{"compound": "CuInSn2O6", "space_group": "No. 146", "system": "uniaxial [11-20] strain of -1%", "method": "GGA-PBEsol", "calculated bandgap energy [eV]": 0.00}
{"compound": "PdCoAuIn", "space_group": "No. 47", "method": "PBEsol+SOC", "calculated bandgap energy [eV]": 0.00}
{"compound": "ScBiS3", "space_group": "R3c", "system": "+1% biaxial strain in the (0001) plane", "method": "HSE06", "calculated bandgap energy [eV]": 2.54}
{"compound": "YS2", "space_group": "No. 12", "method": "r2SCAN+D3(BJ)", "calculated bandgap energy [eV]": 2.18}
{"compound": "CuBSSe", "space_group": "Cc", "method": "mBJ", "calculated bandgap energy [eV]": 1.96}
{"compound": "In2Ga2BAs5", "space_group": "No. 160", "system": "biaxially strained by -1.5% in the (0001) plane", "method": "r²SCAN", "calculated bandgap energy [eV]": 0.00}
{"compound": "zircon-type BiVO4", "system": "biaxially strained by -0.8% in the (100) plane", "method": "r²SCAN", "calculated bandgap energy [eV]": 2.80}
{"compound": "Y3NbO7", "space_group": "No. 62", "system": "at the lattice parameters of La3NbO7", "method": "GGA-PBEsol", "calculated bandgap energy [eV]": 2.91}
{"compound": "NaP3O4Br2", "space_group": "No. 38", "method": "DD-RSH-CAM+SOC", "calculated bandgap energy [eV]": 1.75}
{"compound": "Cs2SrS2O8", "space_group": "No. 166", "method": "DD-RSH-CAM", "calculated bandgap energy [eV]": 10.10}
{"compound": "LaAgC", "space_group": "P4/nmm", "system": "on the lattice of LaAgO", "method": "HSE06", "calculated bandgap energy [eV]": 0.00}
{"compound": "ScB3N4", "space_group": "Amm2", "method": "HSE06", "calculated bandgap energy [eV]": 3.42}
{"compound": "MnNiSeS", "space_group": "No. 25", "system": "uniaxial [010] strain of +2%", "method": "HSE06", "calculated bandgap energy [eV]": 0.00}
{"compound": "C3H5N9", "space_group": "P-1", "system": "at 3 GPa", "method": "rVV10", "calculated bandgap energy [eV]": 2.84}
{"compound": "Ni2FeTaO6", "space_group": "No. 146", "method": "DD-RSH-CAM", "calculated bandgap energy [eV]": 4.93}
{"compound": "Li2HgGeS2Se2", "space_group": "Fmm2", "method": "evGW0@r2SCAN", "calculated bandgap energy [eV]": 2.64}